Calculated properties

At the r²SCAN level, a suspended (010)-oriented film, 0.67 nm in thickness, of NiSi [Pnma, No. 62] (4 atomic layers, with 3.5 F atoms/nm² adsorbed in an ordered layer on the top face) shows a geometry-optimised interlayer separation (layers 1 and 2 from the top) of 1.507 Å, a geometry-optimised interlayer separation (layers 2 and 3 from the top) of 1.658 Å and a geometry-optimised interlayer separation (layers 3 and 4 from the top) of 1.570 Å.
At the r²SCAN level, a free-standing 2.9 nm thick (110) film of Mo [Im-3m] (13 atomic layers) shows a geometry-optimised interlayer separation (layers 1 and 2 from the top) of 2.124 Å, a geometry-optimised interlayer separation (layers 2 and 3 from the top) of 2.243 Å and a geometry-optimised interlayer separation (layers 3 and 4 from the top) of 2.232 Å.
According to r²SCAN, a free-standing 0.63 nm thick (110) film of RhAl [Pm-3m] (3 atomic layers, with 8 F atoms/nm² adsorbed in an ordered layer on the top face) has a geometry-optimised interlayer separation (layers 1 and 2 from the top) of 2.085 Å and a geometry-optimised interlayer separation (layers 2 and 3 from the top) of 2.066 Å.
According to r²SCAN, a free-standing 1.11 nm thick (0001) film of MoP [P-6m2] (7 atomic layers, both faces Mo-terminated) has a geometry-optimised interlayer separation (layers 1 and 2 from the top) of 1.405 Å, a geometry-optimised interlayer separation (layers 2 and 3 from the top) of 1.682 Å and a geometry-optimised interlayer separation (layers 3 and 4 from the top) of 1.597 Å.